DFT results

We ran PBEsol on Co (Fm-3m) and found that its net moment is 1.67 μB per atom. Experimentally, it has a saturation moment per atom of 1.7 μB (fcc, approximate value). We ran PBEsol on the (001) surface of FeB (Cmcm) (10.3 Å film) and found that its net moment is 0.73 μB per atom. We ran PBE on a (001)-oriented surface of eta carbide (Fe2C) (5.6 Å thick film) and found that its net moment is 1.25 μB per atom. We ran revPBE on IrCo2Ni (Pmmm) (remark: not the ground state) and found that its net moment is 1.05 μB per atom.